The (100) face of SnHgNa<sub>2</sub>Se<sub>4</sub> [I-4, No. 82] (t<sub>film</sub> = 6.7 Å) was studied in r2SCAN, where its surface energy γ equals 0.24 J m⁻².
Within rev-vdW-DF2, TiPdGe [P31m] (remark: doubtful: the average over energy may be far from the value at the Fermi level itself, and can even change the other way) is found to have a DOS within ~0.4 eV of E<sub>F</sub> of 0.652 states/eV per atom.
A neutral Te vacancy (site 2 of 8) in WTiMo2Te8 [P1] (24-atom cell, from the pure elements) was studied in HSE06 (remark: doubtful: it includes the strain energy of another functional's geometry), where its defect formation energy equals 1.39 eV.
O substituting for F (site 1 of 2) in AgBF4 [Cmcm] (1 in 24) was studied in WC, where its total magnetic moment per cell equals 1 Bohr magnetons and its maximum atom-resolved spin moment equals 0.367 Bohr magnetons.
Al<sub>3</sub>AgTi<sub>2</sub> [P3m1, No. 156] was studied in r2SCAN, where its formation enthalpy equals -0.10 eV atom⁻¹.
Within BLYP, the (100) face of CoLa<sub>4</sub>Cl<sub>5</sub> [C2/m, No. 12] (t<sub>film</sub> = 16.0 Å) (remark: doubtful: it includes the strain energy of another functional's geometry) is found to have a surface energy γ of 0.01 J m⁻².
The (100) surface of SrCuIn3 [I4mm] (9.0 Å film) was studied in HSE06, where its calculated electronic band gap equals 0.00 eV.
Ga<sub>3</sub>Al<sub>3</sub>S<sub>6</sub>TeSe<sub>2</sub> [Cm, No. 8] was studied in PET-OMat-S (machine-learned potential), where its Hill shear modulus equals 21.28 GPa, its E<sub>VRH</sub> equals 51.16 GPa, its largest normal-mode wavenumber at the simulation cell's Brillouin-zone center equals 413.5 cm⁻¹, its ΔE<sub>mix</sub> vs. Cm AlGaS<sub>2</sub>Se and Cm AlGaS<sub>2</sub>Te equals 2.1 meV/atom, its VRH Poisson's ratio equals 0.202 and its aggregate compressional wave velocity V<sub>P</sub> equals 4.041 km/s.